We ran scalar-relativistic ωB97M-V on an isolated pair of neutral Rb and Rh atoms (lowest electronic state found, relative to the separate atoms) (remark: not checked against measurements) and found that its pair potential V(r) at r = 0.7 Å is 816.6 eV, its pair potential V(r) at r = 0.8 Å is 503.0 eV, its pair potential V(r) at r = 0.9 Å is 307.6 eV, its pair potential V(r) at r = 1 Å is 187.8 eV, its pair potential V(r) at r = 1.1 Å is 116.0 eV and its pair potential V(r) at r = 1.2 Å is 72.35 eV.
We ran scalar-relativistic MP2 on a two-atom system of uncharged Ar and Bi in free space (lowest electronic state found, relative to the separate atoms) (remark: not checked against measurements; lacks spin-orbit coupling, which matters here) and found that its pair potential V(r) at r = 1 Å is 193.8 eV, its pair potential V(r) at r = 1.1 Å is 132.4 eV, its pair potential V(r) at r = 1.2 Å is 91.65 eV, its pair potential V(r) at r = 1.3 Å is 63.78 eV, its pair potential V(r) at r = 1.4 Å is 44.49 eV and its pair potential V(r) at r = 1.5 Å is 31.09 eV.
We ran scalar-relativistic Hartree-Fock on a two-atom system of uncharged Ar and Mo in free space (lowest electronic state found, relative to the separate atoms) (remark: not checked against measurements) and found that its pair potential V(r) at r = 0.25 Å is 8159.8 eV, its pair potential V(r) at r = 0.3 Å is 5390.6 eV, its pair potential V(r) at r = 0.35 Å is 3766.1 eV, its pair potential V(r) at r = 0.4 Å is 2627.5 eV, its pair potential V(r) at r = 0.45 Å is 1874.9 eV and its pair potential V(r) at r = 0.5 Å is 1381.5 eV.
We ran scalar-relativistic LDA on a two-atom system of uncharged Sb and Ir in free space (lowest electronic state found, relative to the separate atoms) (remark: not checked against measurements; lacks spin-orbit coupling, which matters here) and found that its pair potential V(r) at r = 1.8 Å is 1.798 eV, its pair potential V(r) at r = 2 Å is -3.536 eV and its pair potential V(r) at r = 2.2 Å is -5.033 eV.
We ran scalar-relativistic ωB97M-V on a two-atom system of uncharged Ca and Sr in free space (lowest electronic state found, relative to the separate atoms) (remark: not checked against measurements) and found that its pair potential V(r) at r = 0.6 Å is 796.5 eV, its pair potential V(r) at r = 0.7 Å is 501.4 eV, its pair potential V(r) at r = 0.8 Å is 325.4 eV, its pair potential V(r) at r = 0.9 Å is 213.9 eV, its pair potential V(r) at r = 1 Å is 142.7 eV and its pair potential V(r) at r = 1.1 Å is 98.78 eV.
We ran scalar-relativistic r2SCAN on an isolated pair of neutral H and Hg atoms (lowest electronic state found, relative to the separate atoms) (remark: not checked against measurements) and found that its pair potential V(r) at r = 0.07 Å is 8614.1 eV, its pair potential V(r) at r = 0.1 Å is 4900.3 eV, its pair potential V(r) at r = 0.125 Å is 3344.5 eV, its pair potential V(r) at r = 0.15 Å is 2384.2 eV, its pair potential V(r) at r = 0.2 Å is 1324.5 eV and its pair potential V(r) at r = 0.25 Å is 813.7 eV.
We ran scalar-relativistic PBE0 on a two-atom system of uncharged Cs and Ir in free space (lowest electronic state found, relative to the separate atoms) (remark: not checked against measurements) and found that its pair potential V(r) at r = 0.9 Å is 533.4 eV, its pair potential V(r) at r = 1 Å is 335.6 eV and its pair potential V(r) at r = 1.1 Å is 211.5 eV.
We ran scalar-relativistic LDA on a two-atom system of uncharged F and Kr in free space (lowest electronic state found, relative to the separate atoms) (remark: not checked against measurements) and found that its pair potential V(r) at r = 1 Å is 46.96 eV, its pair potential V(r) at r = 1.1 Å is 28.26 eV, its pair potential V(r) at r = 1.2 Å is 17.28 eV, its pair potential V(r) at r = 1.3 Å is 10.65 eV, its pair potential V(r) at r = 1.4 Å is 6.466 eV and its pair potential V(r) at r = 1.5 Å is 3.719 eV.